Simulation summary

| Formula | Space group | Theory | Mean force constant of Sr by r2SCAN [N/m] |
|---|---|---|---|
| SrCuAs | P6_3/mmc | r²SCAN, harmonic | 73 |